Calculated properties

PBEsol ΔSCF on r²SCAN+rVV10 geometries predicts that a C atom (in CH3; bonded to 3 H, and to Si of the surface) of reacted HfCp2Me2 (split into C11H13Hf (on O) and CH3 (on Si)) on dried amorphous SiO2 surface with strained, exposed Si and a free OH density of 1.4 nm⁻² (surface coverage 0.69 nm⁻²) (remark: not checked against measurements; one small patch, and a learned potential made the glass; the surface is metastable, as it has a lower form; other products may be lower) has a core-level C 1s binding-energy shift (relative to C bonded to 3 H and Hf in gaseous HfCp2Me2) of 1.47 eV.